Calculated properties

Q: What does PBEsol give for TaVPd2 [P4mm]?
A: The magnetic moment is 0.0 μB per atom.

Task: estimate the mTASK result for a two-dimensional crystal of ordered MoSe<sub>0.5</sub>S<sub>1.5</sub> [Pm] (thickness 1 layer) (remark: doubtful).
Answer: ionization energy 6.0 eV

Q: What does BEEF-vdW give for a substitutional Se impurity at the P site (Se<sub>P</sub>) (site 2 of 6) in WMo<sub>3</sub>P<sub>6</sub>As<sub>2</sub> [Cm] (sublattice concentration 1/18) (remark: doubtful: it includes the strain energy of another functional's geometry)?
A: The substitution energy is 1.3 eV.

Q: What does rev-vdW-DF2 give for NbPt2SeS2Te3 [Cm]?
A: The volume is 24 Å³ per atom.

Task: estimate the rev-vdW-DF2 result for NbTeS [P2/m].
Answer: density of states within about 0.4 eV of the Fermi level 0.560 states/eV per atom and energy of mixing from NbTe2 and NbS2 in the P-3m1 structure -8.864 meV/atom

Task: estimate the HSE06 result for the (001) surface of Mn2Fe5 [P-1] (12.3 Å film) (remark: doubtful).
Answer: spin polarisation near the Fermi level -35.96 %

Task: estimate the PBEsol result for the (0001) surface of CoNi3Cu2 [P-3m1] (18.2 Å film).
Answer: magnetic moment 0.6 μB per atom

Q: What does PBEsol give for Pt<sub>2</sub>PdNi<sub>4</sub> [R3m]?
A: The density of states within about 0.4 eV of the Fermi level is 1.482 states/eV per atom, the spin polarisation near the Fermi level is -54.53 % and the largest spin moment on one atom is 0.832 μB.

Q: What does HSE06 give for a (110) slab of TaNi<sub>2</sub>Al (thickness of about 13 Å, with substitution of the outermost Ni by Co)?
A: The computed band gap is 0.0 eV.

Task: estimate the vdW-DF3-opt1 result for the AgF(10-10) surface [P6<sub>3</sub>/mmc] (13.2-Å-thick slab).
Answer: computed band gap 0.0 eV
Measurements on bulk AgF (phase not stated) find a band gap of 2.8 eV (single crystal, indirect).

Task: estimate the rVV10 result for a two-dimensional crystal of MnPSe<sub>4</sub> [C2/m] (thickness 1 layer).
Answer: cleavage energy 0.4 J/m²

Q: What does MACE-MPA-0 (machine-learned potential) give for a neutral Co vacancy in TiCo2Ni [P4/mmm] (32-atom cell, from the pure elements)?
A: The formation energy is 1.7 eV.

Q: What does HSEsol give for the TiTa<sub>8</sub>(100) surface [I4/mmm] (19.6-Å-thick slab)?
A: The work function is 3.9 eV.

Task: estimate the MS-B86bl result for the PdAuSb<sub>2</sub>(10-10) surface [P-3m1] (11.1-Å-thick slab).
Answer: work function 4.5 eV

Task: estimate the MACE-MPA-0 (machine-learned potential) result for Fe substituting for Si in Mg2GeSiN4 [Pmn21] (1 in 4).
Answer: substitution energy 4.2 eV

Task: estimate the HSE06 result for the VMo<sub>2</sub>C<sub>2</sub>(11-20) surface [R-3m] (5.9-Å-thick slab).
Answer: computed band gap 0.0 eV

Q: What does r²SCAN give for a neutral Te-site vacancy (V<sub>Te</sub>) (next to 3 Cd and 1 Mg) in Mg<sub>3</sub>Cd<sub>3</sub>S<sub>4</sub>Te<sub>2</sub> [Cm] (36-atom host supercell, chemical potentials taken from the elemental phases)?
A: The formation energy is 1.9 eV.

Task: estimate the SevenNet-0 (machine-learned potential) result for Ti<sub>3</sub>MoCo<sub>2</sub>Ge<sub>3</sub> [Amm2].
Answer: elastic Debye temperature 299.4 K

Q: What does PBEsol give for ordered PbS<sub>0.75</sub>Se<sub>0.25</sub> [P2<sub>1</sub>/m]?
A: The computed band gap is 0.2 eV.

Q: What does PBEsol give for Zr<sub>4</sub>Ta<sub>2</sub>NiGe<sub>2</sub> [Amm2]?
A: The volume is 18 Å³ per atom.

Q: What does rVV10 give for the Mg<sub>2</sub>B(11-20) surface [P-3m1] (9.4-Å-thick slab)?
A: The work function is 3.9 eV.

Q: What does HSE06 give for a neutral O interstitial in AgNiTe2 [R-3m] (28-atom cell, from the pure elements) (remark: doubtful: it includes the strain energy of another functional's geometry)?
A: The formation energy is -0.5 eV.

Task: estimate the PBEsol result for Bi3SbO2S4 [Cm].
Answer: median energy of the optical transitions 3.457 eV and energy of mixing from Bi2OS2 and Sb2OS2 in the Cmc21 structure -3.66 meV/atom

Q: What does PBEsol give for Zr3Ta3SiGe2 [P-6]?
A: The formation energy is -0.6 eV per atom.